Simulation summary

1. molybdenum diselenide, 2D sheet, 180°-twisted bilayer with Se in the hollow position: PBE+D3(BJ) electron affinity 3.89 eV